## La solute atom at the Σ9 (114) symmetric tilt grain boundary about the [1-10] axis in body-centred cubic Mo, solute concentration at the boundary of 1 atom/0.84 nm²
DFT-PBEsol results
remark: the same calculation in r2SCAN missed its lab check
segregation energy from a substitutional site in bulk Mo (negative if bound) (most stable site): -2.87 eV